First-principles data

PBEsol on HSE06 geometries gives a tin–niobium defect pair (Sn_Hf–Nb_Hf) in m-HfO2 (charge -2, spin 1/2, about C1 symmetry, nucleus: Nb with 7 O at 1.95 to 2.28 Å, part of the defect and with the most spin) a ∫(ρ↑ − ρ↓) dV over the atom's Voronoi cell of 0.671 electrons.